Relaxed structures from a DFT study of Hf on Y's site next to interstitial O in Y2O3 (Ia-3)

They can include metastable forms and reference structures, such as a clean host or a free molecule. Learned potentials proposed many of the starting structures, and made any amorphous part.

A periodic cell (HfO97Y63, charge +1), relaxed in HSE06:
161
Lattice="0 -10.5872 -10.5872 10.5872 0 10.5872 -10.5872 -10.5872 0" pbc="T T T"
O -1.605 -11.855 -9.429
O -4.137 -14.277 -9.316
O -6.562 -17.036 -8.983
Y -7.927 -18.529 -7.939
Y -4.949 -15.879 -7.938
Y -2.649 -13.237 -7.945
Y -0.313 -10.618 -7.935
O -6.567 -14.719 -6.889
O -4.023 -11.728 -6.907
O 1.289 -9.432 -6.901
O -6.439 -19.576 -6.565
O -4.135 -17.478 -6.556
O -1.156 -12.208 -6.565
O -8.974 -17.144 -6.458
O -3.69 -14.603 -6.444
O -1.557 -9.352 -6.402
Y -5.301 -13.237 -5.639
Y 0.033 -7.936 -5.625
Y -2.655 -16.22 -5.288
Y -7.942 -15.53 -5.289
Y -2.646 -10.951 -5.285
Y 2.662 -10.256 -5.303
Y 0.014 -13.24 -4.958
Y -5.296 -18.525 -4.946
O -3.697 -9.318 -4.155
O -3.678 -19.887 -4.117
O -6.896 -17.141 -4.131
O -1.598 -14.604 -4.123
O 1.608 -11.865 -4.145
O -1.173 -17.481 -3.975
O -6.439 -14.277 -4.005
O -4.139 -12.192 -4.025
O 1.164 -8.996 -4.03
O -1.156 -6.897 -4.026
O -4.035 -17.025 -3.68
O -9.317 -14.718 -3.684
O 1.272 -14.734 -3.693
O -1.265 -11.753 -3.691
O 4.023 -9.429 -3.695
Y -0.347 -15.872 -2.657
Y -2.654 -13.2 -2.68
Y 2.66 -13.241 -2.666
Y -4.955 -10.568 -2.65
Y 0.351 -10.588 -2.656
Y 5.636 -10.608 -2.667
Y -2.646 -7.938 -2.659
Y 2.623 -7.939 -2.671
Y -2.698 -18.496 -2.611
Y -5.64 -15.89 -2.63
Y -7.945 -13.232 -2.638
Y -0.354 -5.293 -2.647
O -1.296 -19.953 -1.574
O 1.234 -17.035 -1.586
O -3.936 -14.74 -1.562
O 4.021 -11.753 -1.61
O -6.562 -11.742 -1.604
O -1.267 -9.429 -1.616
O 1.259 -6.45 -1.604
O -9.43 -12.184 -1.263
O 1.148 -12.215 -1.29
O -4.135 -8.974 -1.278
O 6.413 -9.022 -1.278
O 4.087 -6.916 -1.293
O -1.161 -3.688 -1.272
O 3.683 -14.614 -1.168
O -1.228 -14.271 -1.228
O 6.899 -11.861 -1.156
O -3.685 -11.847 -1.176
O 1.61 -9.327 -1.167
O -1.612 -6.566 -1.164
O -1.67 -16.999 -1.08
O -6.866 -14.616 -1.145
Y -5.284 -13.214 -0.359
Y -0.002 -7.941 -0.351
Y -0.025 -18.5 -0.307
Y 5.293 -13.241 -0.346
Hf -2.576 -15.39 -0.068
Y 2.647 -16.224 0.004
Y 2.63 -10.965 -0.01
Y -7.941 -10.927 0.001
Y -2.643 -10.23 -0.005
Y 7.927 -10.234 0.011
Y 2.635 -5.646 0.006
Y -2.649 -4.95 -0.001
Y 5.13 -8.068 0.266
Y -5.291 -7.936 0.345
Y -0.002 -2.652 0.344
Y 0.028 -13.203 0.355
O 6.55 -6.319 0.473
O 1.601 -14.61 1.165
O -3.999 -14.267 1.168
O -1.592 -11.844 1.156
O 3.617 -9.368 1.182
O -6.89 -9.322 1.159
O -3.69 -6.561 1.164
O 1.605 -4.03 1.154
O 1.16 -17.485 1.283
O -6.423 -12.209 1.264
O 4.131 -12.201 1.274
O -1.159 -8.974 1.269
O 9.423 -9.01 1.307
O 1.152 -6.898 1.274
O 7.614 -6.243 1.45
O -1.27 -14.716 1.48
O 1.265 -11.75 1.607
O -4.019 -9.424 1.602
O 6.527 -9.343 1.595
O 4.021 -6.507 1.608
O -1.271 -4.137 1.607
O 1.288 -1.172 1.606
Y 0.333 -15.895 2.641
Y -2.621 -13.215 2.643
Y -5.627 -10.587 2.642
Y -2.648 -7.933 2.649
Y 5.67 -5.299 2.583
Y 2.664 -2.66 2.633
Y 2.642 -13.241 2.656
Y -0.347 -10.57 2.653
Y 4.924 -10.595 2.665
Y 2.624 -7.942 2.672
Y 0.341 -5.295 2.651
Y 7.978 -8.059 2.773
O 4.067 -4.162 3.641
O -4.006 -11.756 3.673
O 1.253 -9.427 3.717
O 9.328 -6.477 3.711
O -1.273 -6.446 3.713
O 1.137 -14.284 4.02
O -1.15 -12.188 4.025
O 4.118 -8.993 4.033
O 6.424 -6.913 3.979
O 1.183 -3.691 4.019
O 3.681 -11.858 4.143
O -1.611 -9.311 4.138
O 1.592 -6.566 4.148
O 6.913 -4.036 4.078
O 3.706 -1.287 4.127
Y 5.313 -2.663 4.924
Y -0.015 -7.939 4.971
Y -2.643 -10.926 5.299
Y 2.632 -10.241 5.313
Y 7.939 -5.638 5.282
Y 2.662 -4.953 5.279
Y 0 -13.229 5.65
Y 5.273 -7.936 5.636
O 8.973 -4.022 6.442
O 1.598 -11.853 6.475
O 3.674 -6.565 6.459
O 4.144 -3.696 6.542
O 6.457 -1.612 6.546
O 1.143 -8.982 6.586
O -1.276 -11.735 6.911
O 4.01 -9.417 6.91
O 6.559 -6.451 6.874
Y 4.945 -5.299 7.938
Y 7.937 -2.651 7.942
Y 0.327 -10.573 7.963
Y 2.628 -7.935 7.955
O 6.56 -4.14 8.981
O 4.122 -6.897 9.32
O 1.574 -9.301 9.464

A periodic cell (HfO97Y63, charge -1), relaxed in HSE06:
161
Lattice="0 -10.5872 -10.5872 10.5872 0 10.5872 -10.5872 -10.5872 0" pbc="T T T"
O -1.595 -11.867 -9.432
O -4.139 -14.277 -9.325
O -6.557 -17.039 -8.982
Y -7.937 -18.524 -7.937
Y -4.946 -15.876 -7.945
Y -2.652 -13.225 -7.948
Y -0.339 -10.59 -7.941
O -6.557 -14.728 -6.883
O -4.022 -11.738 -6.916
O 1.279 -9.43 -6.904
O -6.451 -19.567 -6.564
O -4.14 -17.49 -6.591
O -1.159 -12.198 -6.574
O -3.686 -14.597 -6.473
O -8.934 -17.163 -6.408
O -1.575 -9.329 -6.428
Y -5.29 -13.246 -5.618
Y 0.008 -7.94 -5.634
Y -2.651 -16.202 -5.307
Y -2.65 -10.926 -5.308
Y 2.645 -10.245 -5.297
Y -7.892 -15.54 -5.244
Y -5.302 -18.509 -4.954
Y 0.004 -13.23 -4.958
O -1.592 -14.591 -4.156
O -3.721 -19.844 -4.114
O 1.611 -11.86 -4.135
O -3.69 -9.308 -4.135
O -1.223 -17.458 -4
O -6.829 -17.096 -3.985
O -6.385 -14.334 -3.976
O -4.137 -12.148 -4.046
O 1.138 -9.002 -4.031
O -1.16 -6.903 -4.013
O -4.136 -16.897 -3.816
O -9.309 -14.73 -3.679
O 1.276 -14.72 -3.698
O -1.263 -11.725 -3.717
O 3.999 -9.417 -3.698
Y -7.903 -13.275 -2.665
Y -2.648 -13.204 -2.679
Y -4.948 -10.579 -2.654
Y 5.624 -10.596 -2.655
Y 2.596 -7.945 -2.654
Y -0.337 -15.882 -2.644
Y 2.641 -13.237 -2.642
Y 0.339 -10.6 -2.644
Y -2.653 -7.94 -2.645
Y -0.361 -5.292 -2.645
Y -2.81 -18.364 -2.483
Hf -5.514 -16.049 -2.451
O -4.152 -14.556 -1.812
O -1.295 -19.986 -1.586
O 1.311 -17.034 -1.615
O -6.567 -11.766 -1.614
O 4.01 -11.754 -1.607
O -1.28 -9.433 -1.604
O 1.209 -6.462 -1.601
O -1.224 -14.283 -1.286
O -9.417 -12.212 -1.275
O 1.14 -12.211 -1.273
O -4.141 -8.978 -1.269
O 3.965 -6.901 -1.297
O -1.164 -3.688 -1.271
O -4.168 -17.022 -1.239
O -6.814 -14.731 -1.214
O 3.687 -14.616 -1.158
O 6.905 -11.902 -1.159
O -3.687 -11.831 -1.162
O 1.577 -9.327 -1.159
O 6.415 -9.139 -1.245
O -1.626 -6.565 -1.155
O -1.452 -17.132 -1.121
Y -5.288 -13.221 -0.383
Y 0.014 -18.54 -0.334
Y 5.289 -13.235 -0.35
Y -0.02 -7.947 -0.345
Y -2.79 -15.643 -0.122
Y 2.648 -16.228 0.004
Y -7.942 -10.943 -0.008
Y 2.645 -10.927 0.009
Y 7.937 -10.258 -0.003
Y -2.652 -10.239 0.004
Y 2.613 -5.659 -0.002
Y -2.652 -4.943 -0.002
Y -0.038 -13.269 0.343
Y -5.293 -7.938 0.349
Y 5.409 -7.805 0.251
Y 0 -2.648 0.342
O 3.677 -9.308 1.148
O 1.61 -4.017 1.144
O 1.606 -14.614 1.161
O -4.155 -14.29 1.22
O -1.612 -11.858 1.156
O -6.9 -9.319 1.154
O -3.686 -6.562 1.154
O 1.172 -17.484 1.289
O -6.455 -12.192 1.259
O 4.134 -12.192 1.269
O -1.164 -8.987 1.275
O 9.441 -8.995 1.288
O 1.149 -6.901 1.274
O 6.98 -6.537 1.349
O -1.267 -14.727 1.619
O 1.261 -11.757 1.609
O -4.027 -9.426 1.606
O 6.575 -9.399 1.602
O 4.037 -6.428 1.583
O -1.268 -4.14 1.603
O 1.275 -1.161 1.601
Y -2.643 -13.258 2.619
Y -5.641 -10.588 2.643
Y 4.951 -10.558 2.618
Y -2.648 -7.937 2.648
Y 2.667 -7.945 2.627
Y 2.655 -2.651 2.639
Y 0.341 -15.872 2.653
Y 2.647 -13.234 2.654
Y -0.348 -10.593 2.652
Y 7.949 -7.954 2.682
Y 0.346 -5.298 2.651
Y 5.657 -5.3 2.664
O -4.024 -11.738 3.687
O 1.264 -9.422 3.693
O -1.268 -6.451 3.685
O 9.342 -6.455 3.726
O 4.023 -4.127 3.697
O 1.177 -14.282 4.042
O -1.166 -12.19 4.028
O 4.134 -8.977 4.025
O 1.162 -3.686 4.014
O 3.692 -11.859 4.141
O -1.608 -9.31 4.138
O 6.456 -6.9 4.077
O 1.598 -6.562 4.143
O 6.901 -4.02 4.133
O 3.688 -1.268 4.128
Y 5.3 -2.642 4.941
Y -0.022 -7.931 4.974
Y -2.655 -10.905 5.307
Y 2.644 -10.242 5.29
Y 7.943 -5.643 5.301
Y 2.649 -4.945 5.292
Y 0.005 -13.233 5.64
Y 5.29 -7.937 5.649
O 8.987 -4.022 6.449
O 1.618 -11.869 6.461
O 3.686 -6.561 6.454
O 1.15 -8.983 6.57
O 4.141 -3.683 6.565
O 6.459 -1.599 6.552
O -1.272 -11.742 6.898
O 4.019 -9.433 6.899
O 6.563 -6.448 6.915
Y 0.327 -10.578 7.95
Y 2.648 -7.941 7.943
Y 4.943 -5.294 7.943
Y 7.935 -2.647 7.936
O 6.56 -4.143 8.976
O 4.144 -6.904 9.319
O 1.614 -9.331 9.421

A periodic cell (HfO97Y63, charge -2, net moment 1 μB), relaxed in HSE06:
161
Lattice="0 -10.5872 -10.5872 10.5872 0 10.5872 -10.5872 -10.5872 0" pbc="T T T"
O -4.145 -14.3 -9.302
O -1.593 -11.895 -9.244
O -6.556 -17.03 -9
Y -7.939 -18.514 -7.954
Y -4.956 -15.889 -7.938
Y -2.68 -13.244 -7.9
Y -0.307 -10.672 -7.817
O -6.574 -14.722 -6.906
O -4.07 -11.747 -6.874
O 1.261 -9.321 -6.949
O -6.468 -19.575 -6.581
O -4.144 -17.5 -6.574
O -8.978 -17.126 -6.46
O -1.29 -12.247 -6.488
O -3.73 -14.626 -6.434
O -1.605 -9.33 -6.429
Y -0.002 -7.927 -5.652
Y -5.314 -13.232 -5.634
Y 2.564 -10.3 -5.364
Y -2.646 -16.211 -5.299
Y -7.939 -15.54 -5.297
Y -2.668 -10.941 -5.276
Y -5.318 -18.548 -4.958
Y 0.066 -13.155 -4.989
O -3.704 -19.888 -4.148
O -1.163 -17.447 -4.05
O -6.91 -17.161 -4.136
O -1.607 -14.592 -4.142
O -3.704 -9.311 -4.124
O -6.431 -14.307 -4.03
O -4.147 -12.194 -4.011
O 1.651 -11.848 -4.024
O 1.137 -8.986 -4.035
O -1.163 -6.895 -4.025
O -4.04 -17.017 -3.719
O -9.299 -14.74 -3.702
O 1.28 -14.712 -3.696
O -1.264 -11.726 -3.67
O 4.002 -9.442 -3.704
Y -2.663 -18.491 -2.654
Y -0.348 -15.854 -2.669
Y -2.633 -13.234 -2.656
Y 2.655 -7.962 -2.657
Y -2.64 -7.943 -2.65
Y -5.633 -15.899 -2.642
Y -7.909 -13.263 -2.649
Y 2.648 -13.245 -2.622
Y -4.945 -10.586 -2.638
Y 0.358 -10.591 -2.633
Y 5.613 -10.587 -2.643
Y -0.323 -5.305 -2.644
O -1.243 -19.825 -1.686
O 1.273 -17.035 -1.617
O -4.017 -14.719 -1.603
O -6.534 -11.754 -1.609
O 3.985 -11.747 -1.591
O -1.269 -9.428 -1.6
O 1.283 -6.468 -1.607
O -1.155 -14.255 -1.269
O -4.131 -8.98 -1.267
O 6.48 -8.981 -1.28
O 4.138 -6.913 -1.271
O -1.608 -17.093 -1.167
O -6.856 -14.629 -1.156
O 3.708 -14.629 -1.151
O -9.267 -12.4 -1.172
O 1.151 -12.198 -1.236
O 1.605 -9.322 -1.152
O -1.611 -6.592 -1.156
O -1.022 -3.819 -1.164
O -3.685 -11.856 -1.149
O 6.745 -11.828 -1.113
Y -0.011 -18.511 -0.355
Y -5.294 -13.237 -0.332
Y 5.285 -13.24 -0.329
Y 0.006 -7.941 -0.35
Y 8.095 -10.34 -0.095
Y 2.649 -16.23 -0.012
Y -2.647 -15.526 0.001
Y -7.927 -10.968 -0.01
Y 2.645 -10.937 0.009
Y -2.644 -10.237 -0.001
Y 2.626 -5.599 0.004
Y -2.632 -4.956 0.005
Hf -0.159 -2.455 0.222
Y 5.323 -7.965 0.342
Y -5.295 -7.943 0.344
Y -0.003 -13.229 0.355
O 1.508 -3.951 1.091
O 1.61 -14.603 1.151
O -1.611 -11.852 1.151
O -6.892 -9.319 1.152
O 3.687 -9.314 1.159
O -3.682 -6.568 1.158
O 6.902 -6.563 1.162
O 1.167 -17.456 1.261
O -4.14 -14.273 1.278
O -6.49 -12.188 1.286
O 4.124 -12.192 1.288
O -1.154 -8.979 1.266
O 9.459 -9.005 1.261
O 1.156 -6.883 1.261
O 1.139 -1.194 1.441
O -1.239 -4.001 1.534
O -1.27 -14.72 1.605
O 1.264 -11.742 1.616
O -4.019 -9.432 1.603
O 6.568 -9.441 1.619
O 4.016 -6.441 1.602
Y 0.348 -15.877 2.643
Y -2.647 -13.232 2.648
Y -0.351 -10.583 2.648
Y 4.945 -10.574 2.65
Y 7.953 -7.982 2.62
Y -2.647 -7.937 2.648
Y 2.642 -7.932 2.646
Y 0.329 -5.249 2.593
Y 2.641 -13.227 2.654
Y -5.639 -10.596 2.65
Y 5.627 -5.29 2.656
Y 2.524 -2.577 2.697
O -1.288 -6.416 3.644
O -4.011 -11.751 3.675
O 1.264 -9.431 3.686
O 9.316 -6.443 3.691
O 4.005 -4.118 3.697
O 1.157 -14.274 4.017
O -1.148 -12.204 3.984
O 4.119 -8.978 4.035
O 6.455 -6.895 4.03
O 1.134 -3.768 4.025
O -1.605 -9.302 4.123
O 1.603 -6.573 4.122
O 6.906 -4.022 4.138
O 3.657 -11.86 4.156
O 3.762 -1.267 4.15
Y 0.005 -7.935 4.953
Y 5.311 -2.643 4.976
Y -2.658 -10.921 5.284
Y 2.608 -10.243 5.332
Y 7.949 -5.617 5.312
Y 2.647 -4.958 5.289
Y -0.002 -13.23 5.633
Y 5.288 -7.936 5.642
O 1.6 -11.872 6.512
O 3.694 -6.567 6.463
O 9.008 -3.998 6.512
O 1.15 -8.969 6.56
O 4.147 -3.696 6.58
O 6.491 -1.585 6.598
O -1.247 -11.706 6.747
O 4.019 -9.436 6.908
O 6.572 -6.45 6.903
Y 2.618 -7.967 7.938
Y 4.979 -5.282 7.951
Y 0.238 -10.711 8.088
Y 8.103 -2.477 8.11
O 6.625 -4.11 9.009
O 4.141 -6.905 9.314
O 1.591 -9.361 9.443
O 9.445 -1.238 9.463

A periodic cell (HfO97Y63, charge +1), relaxed in DD-r2SCAN (26.7% exact exchange):
161
Lattice="0 -10.5661 -10.5661 10.5661 0 10.5661 -10.5661 -10.5661 0" pbc="T T T"
O -1.601 -11.83 -9.41
O -4.128 -14.248 -9.298
O -6.548 -17.001 -8.966
Y -7.911 -18.491 -7.924
Y -4.94 -15.847 -7.923
Y -2.643 -13.21 -7.93
Y -0.31 -10.595 -7.919
O -6.553 -14.688 -6.877
O -4.014 -11.703 -6.894
O 1.287 -9.412 -6.889
O -6.425 -19.536 -6.552
O -1.153 -12.183 -6.553
O -4.126 -17.443 -6.544
O -8.955 -17.108 -6.446
O -3.681 -14.572 -6.432
O -1.553 -9.333 -6.39
Y -5.29 -13.209 -5.626
Y 0.034 -7.919 -5.614
Y -2.648 -16.185 -5.278
Y -7.925 -15.5 -5.279
Y -2.639 -10.927 -5.276
Y 2.658 -10.236 -5.293
Y 0.015 -13.213 -4.951
Y -5.284 -18.487 -4.939
O -3.669 -19.846 -4.109
O -6.881 -17.106 -4.123
O -1.594 -14.574 -4.115
O 1.607 -11.84 -4.139
O -3.689 -9.298 -4.149
O -1.17 -17.445 -3.967
O -6.425 -14.248 -3.997
O -4.13 -12.167 -4.017
O 1.162 -8.977 -4.024
O -1.154 -6.883 -4.02
O -4.025 -16.989 -3.673
O -9.298 -14.688 -3.677
O 1.271 -14.704 -3.686
O -1.261 -11.73 -3.684
O 4.016 -9.409 -3.688
Y -0.343 -15.839 -2.651
Y -2.647 -13.174 -2.674
Y 2.656 -13.214 -2.663
Y 0.349 -10.566 -2.652
Y 5.624 -10.586 -2.663
Y -2.64 -7.922 -2.655
Y 2.619 -7.922 -2.668
Y -2.692 -18.456 -2.604
Y -5.624 -15.857 -2.623
Y -7.928 -13.205 -2.633
Y -4.946 -10.547 -2.646
Y -0.351 -5.281 -2.644
O -1.293 -19.913 -1.572
O 1.232 -17 -1.582
O -3.925 -14.712 -1.557
O -6.548 -11.718 -1.601
O 4.014 -11.729 -1.608
O -1.264 -9.41 -1.614
O 1.257 -6.437 -1.603
O -9.41 -12.159 -1.261
O 1.146 -12.191 -1.289
O -4.126 -8.956 -1.276
O 6.401 -9.002 -1.275
O 4.08 -6.901 -1.291
O -1.158 -3.68 -1.27
O 3.676 -14.583 -1.166
O -1.227 -14.244 -1.224
O -3.677 -11.824 -1.174
O 6.886 -11.836 -1.155
O 1.608 -9.308 -1.166
O -1.609 -6.553 -1.163
O -1.668 -16.964 -1.076
O -6.851 -14.586 -1.142
Y -5.272 -13.187 -0.357
Y -0.026 -18.462 -0.305
Y 5.283 -13.214 -0.344
Y -0.001 -7.925 -0.35
Hf -2.571 -15.361 -0.068
Y 2.643 -16.189 0.004
Y -7.924 -10.903 0
Y 2.625 -10.941 -0.011
Y -2.637 -10.211 -0.006
Y 7.911 -10.215 0.01
Y 2.63 -5.633 0.005
Y -2.643 -4.942 -0.002
Y 0.028 -13.177 0.35
Y 5.121 -8.051 0.263
Y -5.279 -7.92 0.342
Y -0.002 -2.646 0.341
O 6.536 -6.305 0.467
O 1.598 -14.58 1.161
O -3.987 -14.242 1.163
O -1.589 -11.821 1.151
O -6.875 -9.303 1.157
O 3.608 -9.349 1.181
O -3.681 -6.546 1.161
O 1.602 -4.021 1.151
O 1.158 -17.449 1.279
O -6.409 -12.184 1.261
O 4.123 -12.176 1.27
O -1.156 -8.955 1.266
O 9.404 -8.989 1.303
O 1.15 -6.884 1.271
O 7.597 -6.23 1.444
O -1.269 -14.69 1.473
O 1.262 -11.726 1.603
O -4.01 -9.405 1.598
O 6.513 -9.323 1.591
O 4.014 -6.494 1.603
O -1.268 -4.128 1.603
O 1.286 -1.169 1.602
Y 0.329 -15.862 2.634
Y -2.614 -13.19 2.636
Y 2.637 -13.214 2.65
Y -5.613 -10.566 2.636
Y -0.344 -10.549 2.646
Y -2.642 -7.916 2.643
Y 0.339 -5.284 2.645
Y 5.658 -5.289 2.573
Y 2.659 -2.654 2.628
Y 4.916 -10.572 2.658
Y 2.619 -7.927 2.666
Y 7.961 -8.041 2.765
O 4.06 -4.154 3.632
O -3.996 -11.733 3.664
O 1.25 -9.408 3.709
O 9.309 -6.463 3.7
O -1.27 -6.432 3.705
O 1.135 -14.254 4.011
O -1.147 -12.163 4.016
O 4.11 -8.974 4.024
O 6.411 -6.899 3.969
O 1.181 -3.683 4.01
O 3.673 -11.833 4.134
O -1.608 -9.292 4.129
O 1.589 -6.552 4.139
O 6.901 -4.028 4.067
O 3.699 -1.284 4.118
Y 5.303 -2.658 4.914
Y -0.015 -7.922 4.963
Y -2.637 -10.901 5.287
Y 2.627 -10.222 5.302
Y 7.923 -5.625 5.27
Y 2.658 -4.944 5.267
Y 0.001 -13.202 5.636
Y 5.263 -7.919 5.622
O 3.666 -6.551 6.446
O 8.955 -4.013 6.427
O 1.596 -11.828 6.462
O 4.137 -3.688 6.528
O 6.444 -1.609 6.531
O 1.141 -8.963 6.572
O -1.273 -11.711 6.896
O 4.003 -9.398 6.897
O 6.546 -6.437 6.86
Y 0.324 -10.551 7.947
Y 2.623 -7.919 7.94
Y 4.938 -5.288 7.922
Y 7.921 -2.645 7.925
O 6.547 -4.131 8.962
O 4.115 -6.883 9.301
O 1.571 -9.281 9.445

A periodic cell (HfO97Y63, charge -1), relaxed in DD-r2SCAN (26.7% exact exchange):
161
Lattice="0 -10.5661 -10.5661 10.5661 0 10.5661 -10.5661 -10.5661 0" pbc="T T T"
O -1.592 -11.843 -9.413
O -4.13 -14.248 -9.307
O -6.544 -17.005 -8.963
Y -7.921 -18.488 -7.922
Y -4.937 -15.845 -7.928
Y -2.647 -13.199 -7.933
Y -0.336 -10.569 -7.925
O -6.544 -14.699 -6.867
O -4.015 -11.716 -6.901
O 1.277 -9.412 -6.891
O -6.438 -19.528 -6.55
O -4.132 -17.456 -6.577
O -1.157 -12.175 -6.561
O -3.678 -14.568 -6.46
O -8.916 -17.129 -6.396
O -1.571 -9.311 -6.415
Y -5.278 -13.222 -5.603
Y 0.009 -7.925 -5.621
Y -2.647 -16.168 -5.296
Y -2.645 -10.902 -5.298
Y 2.64 -10.227 -5.286
Y -7.875 -15.514 -5.233
Y -5.292 -18.471 -4.945
Y 0.004 -13.203 -4.95
O -3.711 -19.804 -4.104
O -1.589 -14.563 -4.147
O 1.609 -11.837 -4.126
O -3.682 -9.29 -4.127
O -1.222 -17.426 -3.991
O -6.816 -17.063 -3.977
O -6.363 -14.319 -3.959
O -4.129 -12.124 -4.037
O 1.136 -8.985 -4.024
O -1.157 -6.89 -4.005
O -4.13 -16.861 -3.807
O -9.289 -14.702 -3.671
O 1.273 -14.691 -3.69
O -1.26 -11.702 -3.71
O 3.992 -9.399 -3.691
Y -7.885 -13.251 -2.657
Y -2.643 -13.178 -2.674
Y -0.335 -15.851 -2.639
Y 2.636 -13.211 -2.636
Y -4.939 -10.558 -2.647
Y 0.336 -10.578 -2.638
Y 5.612 -10.575 -2.65
Y -2.646 -7.925 -2.64
Y 2.592 -7.929 -2.648
Y -0.358 -5.282 -2.64
Y -2.805 -18.327 -2.479
Hf -5.502 -16.012 -2.45
O -4.145 -14.527 -1.811
O -1.293 -19.945 -1.586
O 1.309 -17 -1.612
O -6.553 -11.742 -1.611
O 4.003 -11.731 -1.603
O -1.277 -9.415 -1.601
O 1.207 -6.449 -1.598
O -1.221 -14.253 -1.284
O -9.396 -12.189 -1.273
O 1.139 -12.186 -1.269
O -4.132 -8.96 -1.266
O 3.957 -6.884 -1.297
O -1.162 -3.68 -1.268
O -4.162 -16.984 -1.237
O -6.8 -14.702 -1.211
O 3.68 -14.587 -1.155
O 6.892 -11.877 -1.157
O -3.678 -11.807 -1.16
O 1.575 -9.309 -1.156
O 6.401 -9.119 -1.242
O -1.623 -6.552 -1.152
O -1.45 -17.096 -1.118
Y -5.278 -13.196 -0.38
Y 0.014 -18.502 -0.332
Y 5.279 -13.209 -0.347
Y -0.019 -7.931 -0.342
Y -2.783 -15.611 -0.119
Y 2.643 -16.194 0.004
Y -7.925 -10.919 -0.008
Y 2.64 -10.903 0.009
Y -2.646 -10.221 0.004
Y 7.92 -10.238 -0.003
Y 2.608 -5.646 -0.004
Y -2.647 -4.935 -0.002
Y 5.396 -7.79 0.248
Y -0.037 -13.242 0.34
Y -5.282 -7.922 0.347
Y 0 -2.643 0.34
O 3.674 -9.287 1.143
O 1.607 -4.009 1.142
O 1.603 -14.585 1.159
O -4.147 -14.26 1.22
O -1.608 -11.834 1.155
O -6.886 -9.3 1.152
O -3.678 -6.549 1.152
O 1.17 -17.45 1.286
O -6.441 -12.167 1.256
O 4.126 -12.167 1.267
O -1.161 -8.969 1.272
O 9.423 -8.977 1.284
O 1.146 -6.888 1.272
O 6.966 -6.523 1.346
O -1.267 -14.702 1.612
O 1.259 -11.734 1.606
O -4.019 -9.407 1.603
O 6.563 -9.381 1.6
O 4.029 -6.414 1.58
O -1.265 -4.132 1.6
O 1.273 -1.159 1.598
Y 0.338 -15.842 2.648
Y -2.638 -13.231 2.614
Y 2.643 -13.209 2.649
Y -5.628 -10.567 2.638
Y -0.345 -10.572 2.646
Y 4.944 -10.537 2.614
Y -2.642 -7.922 2.643
Y 2.662 -7.928 2.622
Y 0.344 -5.287 2.646
Y 2.651 -2.646 2.634
Y 7.934 -7.938 2.677
Y 5.644 -5.29 2.659
O -4.015 -11.715 3.68
O 1.262 -9.403 3.686
O -1.265 -6.438 3.678
O 9.324 -6.442 3.718
O 4.015 -4.119 3.69
O 1.175 -14.255 4.035
O -1.163 -12.167 4.02
O 4.126 -8.96 4.018
O 1.161 -3.678 4.006
O 3.686 -11.837 4.135
O -1.604 -9.292 4.129
O 6.443 -6.887 4.069
O 1.596 -6.549 4.135
O 6.888 -4.012 4.126
O 3.681 -1.266 4.12
Y 5.289 -2.637 4.934
Y -0.022 -7.915 4.967
Y -2.649 -10.881 5.297
Y 2.639 -10.224 5.279
Y 7.928 -5.63 5.291
Y 2.644 -4.937 5.282
Y 0.006 -13.207 5.627
Y 5.28 -7.922 5.637
O 1.617 -11.846 6.449
O 3.679 -6.548 6.442
O 8.97 -4.014 6.436
O 6.447 -1.596 6.539
O 1.149 -8.965 6.556
O 4.133 -3.675 6.552
O -1.268 -11.72 6.884
O 4.011 -9.414 6.886
O 6.55 -6.436 6.902
Y 0.325 -10.557 7.934
Y 2.643 -7.926 7.928
Y 4.935 -5.284 7.927
Y 7.92 -2.642 7.92
O 6.547 -4.135 8.958
O 4.136 -6.89 9.301
O 1.611 -9.313 9.402
